First-principles data

## the gas-phase dissociative ionization e⁻ + Mo(O)Et → MoO + C2H5⁺ + 2 e⁻
B2GP-PLYP-D3(BJ)//ωB97X-D3(BJ) results
remark: not checked against measurements
E_th (thermochemical, 0 K): 10.83 eV

## the gas-phase ion-pair formation e⁻ + CaF2 → CaF⁺ + F⁻ + e⁻
CCSD(T)//ωB97X-D3(BJ) results
remark: not checked against measurements
E_th (thermochemical, 0 K): 8.54 eV

## H atom elimination from MoH2F upon gas-phase electron capture to leave the MoHF⁻ anion
CCSD(T)//ωB97X-D3(BJ) results
remark: not checked against measurements
E_th (thermochemical, 0 K): 1.22 eV

## gas-phase ion-pair formation e⁻ + GaH3(NCMe) → GaH3⁻ + MeCN⁺ + e⁻, NCMe: acetonitrile
PBE0-D3(BJ)//ωB97X-D3(BJ) results
remark: not checked against measurements
E_th (thermochemical, 0 K): 12.03 eV